Simulation summary

Bi2SiO4Cl2(100) surface (#15) by r²SCAN+rVV10 -> IP 7.90 eV
Bi3O2Cl2F3(001) surface (#2) by r²SCAN+rVV10 -> IP 7.52 eV
palladium dioxide(0001) surface (#164) by r²SCAN+rVV10 -> IP 7.74 eV
alpha-quartz BeF2 (P3121), (10-11) surface by DFT-r2SCAN -> IP 9.34 eV
SrBiO2Cl (Cmcm), (010) surface by r²SCAN+rVV10 -> IP 6.11 eV